DFT results

| formula | system | theory | remark | unpaired electrons (charge +3) | unpaired electrons (charge 0) | unpaired electrons (charge -1) |
|---|---|---|---|---|---|---|
| cubic barium yttrium tantalate | barium-on-yttrium antisite | r²SCAN with HSE06 band edges | further charges may be stable; The perfect crystal gains by a distortion that a defect or a carrier set off in another calculation, so it is probably unstable at 0 K, and these numbers are for the undistorted form | 0.00 | 1 | 0.00 |